Calculated properties

crystal  method  remark  thermochemical reaction threshold ΔE(0 K) [eV]
gas-phase dissociative ionization e⁻ + ZrCl(OMe) → Zr(OMe)⁺ + Cl + 2 e⁻  CCSD(T)//ωB97X-D3(BJ)  not checked against measurements; a ground state's spin is unsure  11.12
gas-phase dissociative ionization e⁻ + SiH3(OEt) → SiH3 + OEt⁺ (rearranged) + 2 e⁻  CCSD(T)//ωB97X-D3(BJ)  not checked against measurements  11.05
electron-attachment-induced dissociation of gaseous HCl into Cl⁻ and a neutral hydrogen atom  r2SCAN-D4//ωB97X-D3(BJ)  not checked against measurements  0.78
polar dissociation of an isolated MoI₄ molecule to MoI₃⁺ and I⁻ by electron impact  B2GP-PLYP-D3(BJ)//ωB97X-D3(BJ)  not checked against measurements  7.66
gas-phase dissociative ionization e⁻ + RuMeF3 → RuF3⁺ + CH3 + 2 e⁻  r2SCAN-D4//ωB97X-D3(BJ)  not checked against measurements; a ground state's spin is unsure  12.47
gas-phase dissociative ionization e⁻ + RuMeF3 → RuMeF2⁺ + F + 2 e⁻  r2SCAN-D4//ωB97X-D3(BJ)  not checked against measurements; a ground state's spin is unsure  12.85
the gas-phase ion-pair formation e⁻ + TeCl → Te⁺ + Cl⁻ + e⁻  B2GP-PLYP-D3(BJ)//ωB97X-D3(BJ)  not checked against measurements  7.95
the gas-phase ion-pair formation e⁻ + Zn(SiMe3)2 → Zn(SiMe3)⁺ + SiMe3⁻ + e⁻  B2GP-PLYP-D3(BJ)//ωB97X-D3(BJ)  not checked against measurements  7.76